Computed values

According to HSE06 on r2SCAN geometries, an O atom (bonded to 3 Ga; 3.28 Å from the defect) at interstitial H (charge +1; as a hydroxyl; nearest metals Ga at 2.5 Å, Ga at 2.6 Å, In at 2.7 Å, Ga at 3.2 Å and Ga at 3.4 Å) in amorphous In-Ga oxide (In:Ga = 1:5) (remark: such values missed their lab check; a learned potential made the glass; includes a lasting rearrangement of the glass) has a quadrupole coupling C_Q of ¹⁷O of 6.28 MHz. At the r2SCAN+rVV10 level, a C atom (in C3H9O4Si; bonded to 3 H and Si) of the adsorbed product of the step O-SiMe2(OMe)* + O3 → O-SiMe(OMe)(OOOMe)* (earlier: SiMe2(OMe)2 binds at O-H and loses OMe as MeOH) on α-cristobalite SiO2(101) with 4.9 Q³ silanols/nm² (surface concentration Γ = 0.61 nm⁻²) (remark: the product may have lower forms) shows a bond length C-H of 1.09 Å, a bond length C-Si of 1.84 Å and a height above the adsorbate-free surface's top heavy atom of 2.3 Å. At the ωB97M-V/SMD//B3LYP-D4 with no outer waters level, the monoanion [VOF(OH)2(H2O)]⁻ in water solution (distorted trigonal bipyramidal, doublet) shows a Wiberg bond order from V to F of 0.50, a Wiberg bond order from V to oxo of 1.80, a Wiberg bond order from V to hydroxide of 0.62 and a Wiberg bond order from V to water of 0.26. At the optB88-vdW//rev-vdW-DF2 level, the reaction MoCp2Cl2* → MoCp2Cl* + Cl* on Mo(110) precovered with 3.4 C2H5 per nm² (simulation cell of 1.75 nm² in the surface plane) (remark: the same calculation in rev-vdW-DF2 missed its lab check on clean surfaces' barriers; any barrier to entering the layer is left out) shows an energy of the transition state relative to the gas-phase reactant of -2.05 eV. According to r2SCAN on r2SCAN+rVV10 geometries, a surface Si atom (bonded to 3 Si, and to Cl of the adsorbate; 2.1 Å below the adsorbate-free surface's top heavy atom) beside reacted ClF3 (split into Cl (on Si) and 3 × F (on Si)) on hydrogen-passivated Si(110) surface with one H per outermost Si atom (surface concentration Γ = 0.80 nm⁻²) (remark: other products may be lower) has a Bader charge of Si (ground state) of 0.47 e and a Bader charge of Si (with the core hole, counting its charge) of -0.65 e. At the HSE06-D3(BJ) on r2SCAN+rVV10 geometries level, one S atom on free-standing monolayer 1H-WS2 with two S vacancies, one in each face and as close as they can be (remark: r2SCAN+rVV10 missed the one such barrier measured; bonds of the sheet break open; only between two bound sites, not for getting free; assumes that the spin changes freely; leaving the opening costs more; changing places with one of the sheet's atoms may be far easier; partly strain, at r2SCAN+rVV10's lattice constant) shows a barrier to pass through the sheet from where it lands of 3.16 eV. At the DFT (r2SCAN) level, Mg impurity in Mo2C (dimolybdenum carbide) (Pbcn) (element-rich limits at μ_i = μ_i(pure element) or where a vacancy formation energy reaches zero, other compounds neglected) (remark: not checked against measurements) shows an equilibrium activation energy of diffusion as an interstitial, from its most stable site (Mo-rich) of 5.91 eV and an equilibrium activation energy of diffusion as an interstitial, from its most stable site (C-rich) of 6.16 eV. According to HSE06 on r2SCAN geometries, a Ga atom (bonded to 4 O; 3.66 Å from the defect) at an O vacancy (charge 0; the missing O was bonded to 2 Ga and 1 Zn; nearest metals Ga at 1.4 Å, Ga at 1.5 Å, Zn at 2.1 Å, Zn at 3.1 Å and Ga at 3.1 Å) in gallium zinc oxide (amorphous, 2 Ga per 1 Zn) (remark: such values missed their lab check; a learned potential made the glass) has a quadrupole coupling C_Q of ⁷¹Ga of -13.6 MHz. At the PBEsol ΔSCF on r2SCAN+rVV10 geometries level, a Ru atom (bonded to H and 6 C, and to 3 Ru of the surface) of intact adsorbed RuCp2 on bare Ru(0001) slab (surface concentration Γ = 0.99 nm⁻²) (remark: its lab check passed, but had no case like this; partly dissociated, with a bond stretched by over 18%; less sure for a transition metal in a compound) shows a core-level Ru 3d5/2 binding energy (from the Fermi level, calibrated to one measured line) of 279.88 eV and a core-level Ru 3d5/2 binding-energy shift (relative to the substrate's own line) of -0.11 eV. According to rev-vdW-DF2, a parallel MoSi2N4 bilayer with the top layer sliding from AbBcBbA BcCaCcB to AbBcBbA CaAbAaC stacking (strain: +4% biaxial, stacking order: bottom → top, anions: uppercase) (remark: not checked against measurements) has a lattice constant (fixed at the lone layer's with this strain) of 3.020 Å, a change in the electrostatic potential step (vacuum above minus below) of -423.0 mV, a switchable 2D polarization (half the magnitude of the change in the vertical dipole per area) of 1.873 pC/m, a peak interlayer shear stress of 578 MPa, a 2D elastic constant C11 of one layer of 414.4 N/m and a 2D elastic constant C12 of one layer of 89.1 N/m. At the optB86b-vdW on r2SCAN geometries level, a Ga substitutional on C (Ga_C) in HfC (hafnium carbide) (Fm-3m) (remark: not checked against measurements) shows a solution energy (against bulk Ga and diamond) of 3.84 eV. According to r2SCAN+rVV10, planar-constrained hexagonal h-GaN with 8.33% of the cations replaced by Ca and 8.33% by Hf (wz (0001) in-plane lattice, ε_∥ = -2%, 1 SQS, Ga40Ca4Hf4N48) has a volume per cation site of 23.51 Å³, a c/a ratio of 1.662 and a mean in-plane stress (positive if tensile) of -23.7 GPa.